Within PBEsol+DMFT, CuPd7 [Fm-3m, cubic] is found to have a largest lasting moment of a d shell in the paramagnet of 0.119 μB, a largest instantaneous moment of a d shell of 0.708 μB and a mass enhancement of the quasiparticles of 1.213.
Within DFT (PBEsol), HfPd5 [Cmmm] (on the lattice of TiPd5) (remark: without LO-TO splitting) is found to have a highest zone-center phonon frequency of 231 cm-1.
MoO6Ra2Y [Fm-3m, cubic] was studied in DFT (PBEsol) (remark: without LO-TO splitting), where its highest zone-center phonon frequency equals 750 cm-1.
Within PBEsol+SOC, AgGaHf [P-6m2, hexagonal] (lattice parameters set to HfAgSi values) is found to have a density of states within about 0.2 eV of the Fermi level of 0.498 states/eV per atom and a mean Fermi velocity of 5.018 10⁵ m/s.